Computed values

formula, space group, system, method, remark, result
orthorhombic AgSe3I, #53, "Br_Se (3-fold site), substituted fraction x = 1/24", r²SCAN+D3(BJ), doubtful: it includes the strain energy of another functional's geometry, energy of substitution 0.7 eV
monoclinic cesium vanadium sulfide CsVS2, #15, -, PET-OMat-S (machine-learned potential), -, E_form -1.1 eV atom⁻¹
trigonal GaAl5 intermetallic, #164, "Ge_Ga, substituted fraction x = 1/4", PBEsol+D3(BJ), doubtful: it includes the strain energy of another functional's geometry, energy of substitution 0.2 eV
La2CoSi, R3m, "(11-20) surface, 10.1 Å film", SevenNet-l3i5 (machine-learned potential), -, surface energy 0.9 J/m2
rhombohedral CaS2O6, #146, -, rVV10, without LO-TO splitting, top zone-centre optical mode 1141 1/cm
tetragonal Mg14AgIn intermetallic, #123, "N_i[0], periodic cell with 32 atoms", WC, -, N(E) within ~0.4 eV of E_F 0.399 states/eV per atom
orthorhombic Cu2MgSiSe4, #31, "Sb_Si, substituted fraction x = 1/4", r2SCAN meta-GGA, -, energy of substitution 1.7 eV
hexagonal hafnium gallium tin nitride Hf4GaSnN2, #187, "Ga_Hf[0] (site 1 of 2), periodic cell with 32 atoms", GGA-PBEsol, -, N(E) within ~0.4 eV of E_F 0.369 states/eV per atom
ferroelectric LiTaO3, R3c, "Rh substituting for Ta, 1 in 8", TASK, -, net μ_spin per cell 2 μ_B; largest on-site spin moment 1.084 μ_B
stannite-type SnZnAg2S4, -, "O_S, substituted fraction x = 1/16", HISS, -, calculated maximum gap around the Fermi energy 1.659 eV; calculated HOMO-LUMO energy gap ΔE_HL 1.659 eV
Au5Ag4Ge, P4/mmm, "(101) surface, 11.4 Å film", PBEsol+D3(BJ), -, workfunction 4.7 eV
monoclinic cobalt titanium selenide CoTi2Se4(001), #12, thickness t = 10.7 Å, PBEsol+DMFT, -, long-time d-shell moment in the paramagnet (maximum over sites) 0.785 μ_B; highest instantaneous on-site magnetic moment of the d electrons 1.586 μ_B; quasiparticle mass enhancement 2.148
TiZrTaSe6, R3, -, vdW-DF-cx, -, N(E) within ~0.2 eV of E_F 0.437 states/eV per atom
tetragonal Nb2Cu intermetallic, #140, "(101) surface plane, thickness t = 9.5 Å", CHGNet 0.3.0 (machine-learned potential), -, surface energy 1.7 J/m2
orthorhombic V6Ni3Pt intermetallic, #38, -, PET-OMat-S (machine-learned potential), -, modulus of rigidity (Hill average) 41.69 GPa; isotropic Young's modulus in the Voigt–Reuss–Hill (VRH) scheme 116.8 GPa; maximum zone-centre phonon frequency ω_max of the modelled cell 318.9 1/cm; Voigt-Reuss-Hill Poisson ratio ν_VRH 0.400; aggregate compressional wave velocity V_P 5.326 km/s; v_t (polycrystal) 2.170 km/s
Nb3WMo6, P21/m, "(010) surface, 8.9 Å film", r2SCAN meta-GGA, -, mean nearest-neighbour distance 2.677 angstrom; slab thickness between the outermost nuclei 6.743 angstrom; minimum atomic pair distance r_min 2.621 angstrom